Simulation summary

Crystal & System & Method & Remark & Result \\
\hline
bare Ru(0001) surface & reaction [C2H4S2]H* + Hf(NMe2)4 → [C2H4S2]Hf(NMe2)3* + HNMe2 (Hf(NMe2)4 = tetrakis(dimethylamido)hafnium) at a full inhibitor layer of 1,2-ethanedithiol (bound by ethanedithiol → C2H5S2* + ½ H2; 3.2 per nm²), less one molecule per cell,, cell footprint 1.57 nm², gas pressure set to 10 Pa & transition-state theory on optB88-vdW//r²SCAN+rVV10 & not checked against measurements; with estimated vibrations & base-10 logarithm of the per-site net rate in s⁻¹ at 150 °C, assuming no competing reactions 4.1; base-10 logarithm of the per-site net rate in s⁻¹ at 250 °C, assuming no competing reactions 3.4; base-10 logarithm of the per-site net rate in s⁻¹ at 350 °C, assuming no competing reactions 1.9 \\
amorphous Si3N4 with 4.3 NH2 and 4.3 NH per nm² & reaction N-H* + Ru(EtCp)2 → N-Ru(EtCp)* + EtCpH (Ru(EtCp)2 = bis(ethylcyclopentadienyl)ruthenium) at a full inhibitor layer of octylphosphonic acid (bound by OctPO3H2 + NH2* → PC8H18O3* + NH3; 4.3 per nm²), 1.16 nm² cell & optB88-vdW//r²SCAN+rVV10 & not checked against measurements; from a constrained structure, not a true saddle; its edge-sharing tetrahedra may be unusually reactive; one patch of a glass that a learned potential made; other bonds change too; the slab has a lower form & saddle-point energy relative to the isolated reactants 7.63 eV; E_a from the adsorbed state 8.45 eV; inhibitor-induced shift in transition-state energy (inhibited minus uninhibited surface, each at its best site) 6.33 eV \\
bare Cu(111) surface & reaction Ru(C6H6)(chd) → Ru(chd)* + C6H6* (Ru(C6H6)(chd) = (benzene)(1,3-cyclohexadiene)ruthenium), 0.88 nm² of surface per supercell & r²SCAN+rVV10 & this method missed its lab check on barriers; from a constrained structure, not a true saddle & E_a from the adsorbed state 1.81 eV; saddle-point energy relative to the isolated reactants 0.86 eV \\
distorted bare cubic TaN(100) surface & reaction Hf(NMe2)4 → Hf(NMe2)3* + NMe2* (Hf(NMe2)4 = tetrakis(dimethylamido)hafnium) at a full inhibitor layer of 3-hexyne (bound by hexyne → C6H9* + ½ H2; 3.2 per nm²), less one molecule per cell,, cell footprint 1.54 nm², gas pressure set to 10 Pa & transition-state theory on rev-vdW-DF2//r²SCAN+rVV10 & not checked against measurements; from a constrained structure, not a true saddle; its electronic state is in doubt; the ideal slab's distortion is peculiar to this cell; the product can fall back, so it assumes a further step that takes 1 s; with estimated vibrations & base-10 logarithm of the per-site net rate in s⁻¹ at 150 °C, assuming no competing reactions -24.3; base-10 logarithm of the per-site net rate in s⁻¹ at 250 °C, assuming no competing reactions -23.9; base-10 logarithm of the per-site net rate in s⁻¹ at 350 °C, assuming no competing reactions -23.6 \\
bare TiN(100) & tricarbonyl(trimethylenemethane)ruthenium adsorbed on a full inhibitor layer of 1,2-ethanedithiol (bound by ethanedithiol → C2H5S2* + ½ H2; 3.4 per nm²), 1.78 nm² cell & transition-state theory on optB88-vdW//r²SCAN+rVV10 & not checked against measurements; its electronic state is in doubt; the reference layer relaxed to a lower form; with estimated vibrations & decadic logarithm of the molecular desorption rate constant in s⁻¹ at 150 °C 11.9; decadic logarithm of the molecular desorption rate constant in s⁻¹ at 250 °C 13.0 \\
OH-terminated monoclinic HfO2(-111) (2.3 terminal and 2.3 bridging OH nm⁻²) & reaction O-H* + Ru(tmm)(CO)3 → O-Ru(CO)3(tmm·H)* (Ru(tmm)(CO)3 = tricarbonyl(trimethylenemethane)ruthenium), cell footprint 1.31 nm², gas pressure set to 10 Pa & transition-state theory on rev-vdW-DF2//r²SCAN+rVV10 & this method missed its lab check on sticking probabilities; a lower path may exist; includes a surface proton's move; the adsorbed and transition states count from slightly different forms of the surface; the product can fall back, so it assumes a further step that takes 1 s; the reference surface relaxed to a lower form; the surface rearranged as it relaxed; with estimated vibrations & base-10 logarithm of the per-site net rate in s⁻¹ at 150 °C, assuming no competing reactions -12.5; base-10 logarithm of the per-site net rate in s⁻¹ at 250 °C, assuming no competing reactions -13.0; base-10 logarithm of the per-site net rate in s⁻¹ at 350 °C, assuming no competing reactions -13.4; base-10 logarithm of the per-site net rate in s⁻¹ at 450 °C, assuming no competing reactions -13.6 \\
bare W(110) & reaction Hf(NMe2)4 → C8H23HfN4* + H* (by C-H scission; Hf(NMe2)4 = tetrakis(dimethylamido)hafnium) at a full inhibitor layer of (3-aminopropyl)triethoxysilane (bound by APTES → SiC7H18NO2* + C2H5O*; 1.3 per nm²), 1.48 nm² cell, gas at 10 Pa & transition-state theory on rev-vdW-DF2//r²SCAN+rVV10 & not checked against measurements; its electronic state is in doubt; the reference layer relaxed to a lower form; with estimated vibrations & log10 of the rate constant from the adsorbed state in s⁻¹ at 250 °C -8.3 \\
amorphous MoO3 with 4.1 OH per nm² (a model of molybdenum's native oxide) & reaction [C2H5O]* + MoO2Cl2 → Cl* + [C2H5O]MoO2Cl at a full inhibitor layer of ethanol (bound by EtOH + OH* → C2H5O* + H2O; 3.4 per nm²), 1.46 nm² cell & ωB97M-V//r²SCAN+rVV10 & not checked against measurements; one patch of a glass that a learned potential made & E(adsorbed products) − E(separated reactants) -0.57 eV; overall reaction energy, separated reactants to separated products 0.23 eV \\
Si0.5Ge0.5(100) with Si–Ge dimers each carrying OH on the Si and H on the Ge, the OH alternating sides along the row & MoOCl4 adsorbed, 1.22 nm² of surface per supercell & r²SCAN+rVV10 & an electron probably moves on adsorption; one random arrangement of the alloy & d(Cl_ads–H_surf), shortest 2.21 angstrom; maximum relative elongation of the molecule's Mo–Cl bonds on adsorption 4 % \\
methylated a-SiO2 representing SiOCH, with surface densities of 2.8 nm⁻² for Si-CH3 and 1.4 nm⁻² for OH & reaction O-H* + SiH(NMe2)3 → O-SiH(NMe2)2* + HNMe2 (SiH(NMe2)3 = tris(dimethylamino)silane) at a full inhibitor layer of (dimethylamino)trimethylsilane (bound by SiMe3(NMe2) + H* → SiC3H9* + C2H7N; 0.7 per nm²), 1.45 nm² of surface per supercell & ωB97M-V//r²SCAN+rVV10 & not checked against measurements; one patch of a glass that a learned potential made; the slab may have a lower form & saddle-point energy relative to the isolated reactants 1.15 eV; E_a from the adsorbed state 1.99 eV; inhibitor-induced shift in transition-state energy (inhibited minus uninhibited surface, each at its best site) 1.55 eV; E(adsorbed products) − E(separated reactants) -0.71 eV; overall reaction energy, separated reactants to separated products -0.45 eV \\
Si(100)-(2×1), with one NH2 and one H on each dimer, and every NH2 on the same side of the row & reaction [C4H9S]* + Ru(EtCp)2 → EtCp* + [C4H9S]Ru(EtCp) (Ru(EtCp)2 = bis(ethylcyclopentadienyl)ruthenium) at a full inhibitor layer of butanethiol (bound by BuSH + NH2* → C4H9S* + NH3; 3.4 per nm²), 1.18 nm² cell, gas at 10 Pa & transition-state theory on r²SCAN+rVV10 & not checked against measurements; from a constrained structure, not a true saddle; the final products' energy is unknown; with estimated vibrations & base-10 logarithm of the per-site net rate in s⁻¹ at 150 °C, assuming no competing reactions -57.4; base-10 logarithm of the per-site net rate in s⁻¹ at 250 °C, assuming no competing reactions -47.1; base-10 logarithm of the per-site net rate in s⁻¹ at 350 °C, assuming no competing reactions -40.1 \\
uncovered W(110) vs. NH2/NH-terminated amorphous Si3N4 (4.3 and 4.3 per nm² respectively) & initial uptake of (cyclopentadienyl)tris(dimethylamido)hafnium with no inhibitor, partial pressure of the precursor: 10 Pa & transition-state theory on rev-vdW-DF2//r²SCAN+rVV10 (no better than guessing on published processes) & this method missed its lab check on sticking probabilities; first steps on ideal surfaces, not a film's selectivity; one patch of a glass that a learned potential made; the slab has a lower form; this approach missed its lab check on selectivity; uptake on Si3N4 may be too low; uptake on W(110) may be too high & base-10 logarithm of the uptake rate on W(110) relative to Si3N4 at 150 °C 4.7; base-10 logarithm of the uptake rate on W(110) relative to Si3N4 at 250 °C 5.4; base-10 logarithm of the uptake rate on W(110) relative to Si3N4 at 350 °C 5.8 \\
bare Co(0001) surface & reaction CoCp(CO)2 → Co(CO)2* + C5H5* (CoCp(CO)2 = dicarbonyl(cyclopentadienyl)cobalt), cell footprint 0.84 nm², gas pressure set to 10 Pa & transition-state theory on rev-vdW-DF2//r²SCAN+rVV10 & this method missed its lab check on sticking probabilities; a higher saddle may lie on the way; a lower path may exist; a structure isn't fully relaxed; an unconfirmed saddle; other bonds change too; the product can fall back, so it assumes a further step that takes 1 s; with estimated vibrations & base-10 logarithm of the per-site net rate in s⁻¹ at 150 °C, assuming no competing reactions 1.9; base-10 logarithm of the per-site net rate in s⁻¹ at 250 °C, assuming no competing reactions 1.6; base-10 logarithm of the per-site net rate in s⁻¹ at 350 °C, assuming no competing reactions 1.4; base-10 logarithm of the per-site net rate in s⁻¹ at 450 °C, assuming no competing reactions 1.3 \\
bare Pt(111) surface & reaction Ru(acac)3 → Ru(acac)2* + acac* (Ru(acac)3 = tris(acetylacetonato)ruthenium), 1.67 nm² of surface per supercell & rev-vdW-DF2//r²SCAN+rVV10 & r2SCAN+rVV10 missed its lab check on barriers; a higher saddle may lie on the way; its electronic state is in doubt; the saddle may be that of another motion & saddle-point energy relative to the isolated reactants -1.36 eV \\
amorphous Al2O3 surface with an OH density of 7.2 nm⁻² & reaction [C8H11O2Si]* + Mo(CO)6 → [C8H11O2Si]Mo(CO)5* + CO at a full inhibitor layer of trimethoxy(phenyl)silane (bound by SiPh(OMe)3 + H* → SiC8H11O2* + CH4O; 1.8 per nm²), less one molecule per cell,, cell footprint 1.11 nm², gas pressure set to 10 Pa & transition-state theory on ωB97M-V//r²SCAN+rVV10 & not checked against measurements; one patch of a glass that a learned potential made; the slab has a lower form; with estimated vibrations & base-10 logarithm of the per-site net rate in s⁻¹ at 150 °C, assuming no competing reactions -7.8; base-10 logarithm of the per-site net rate in s⁻¹ at 250 °C, assuming no competing reactions -6.5; base-10 logarithm of the per-site net rate in s⁻¹ at 350 °C, assuming no competing reactions -5.5 \\